Calculated properties

Task: estimate the HSE06 result for cobalt metaborate (CoB₂O₄) (C2/c, No. 15) (remark: not the ground state; doubtful: the run may have ended in a false, metastable or unconverged electronic or spin state).
Answer: lowest optical phonon frequency at Γ (imaginary shown as negative) -1076 cm⁻¹